vdW-DF predicts that a substitutional Cl impurity at the Br site (Cl_Br) in matlockite-type PbFBr (1/8 substitution) (remark: doubtful: it includes the strain energy of another functional's geometry) has a substitution energy of -0.33 eV. PET-OMat-S (machine-learned potential) gives Bi substituting for Ge (site 4 of 6) in SnGe6Pb in P3m1 (1 in 24) a substitution energy of 0.40 eV. PBE+D3(BJ) gives a substitutional I impurity at the S site (I_S) in CuGaSSe in Cc (biaxial ε∥ = +0.75% on (001) ≡ {001}_tet, doping level 1/8) (remark: doubtful: it includes the strain energy of another functional's geometry) a substitution energy of 1.88 eV. r²SCAN predicts that Nb substituting for Mo in Na2MoO4 in Fd-3m (1 in 8) has a substitution energy of 1.09 eV. r2SCAN+rVV10 gives a substitutional Pd impurity at the Rh site (Pd_Rh) in CaRh2 in Fd-3m (1/16 substitution) a substitution energy of -0.44 eV. PET-OMat-S (machine-learned potential) gives Hf substituting for Zr in ZrSi2 in C2/c (1 in 10) a substitution energy of 0.27 eV. LAK gives substitutional Rb on the K site (10-fold site) in K4HgP2 in R-3m, No. 166 (1 out of 16) (remark: doubtful: it includes the strain energy of another functional's geometry) a substitution energy of 0.07 eV. r2SCAN+SOC gives Si substituting for Al in TiTaAlC in P-3m1 (1 in 8) (remark: doubtful: it includes the strain energy of another functional's geometry) a substitution energy of -0.01 eV.